Simulation summary

Dissolved Ta in TiSi2 (Fddd) (rich limits set by the pure elements or spontaneous vacancies, ignoring other compounds) was studied in r²SCAN (remark: not checked against measurements; a lower, disordered structure isn't counted; this route is in doubt), where its Ti-rich equilibrium activation enthalpy of interstitial diffusion, with its most stable site as the zero of energy equals 4.17 eV and its Si-rich equilibrium activation enthalpy of interstitial diffusion, with its most stable site as the zero of energy equals 5.76 eV.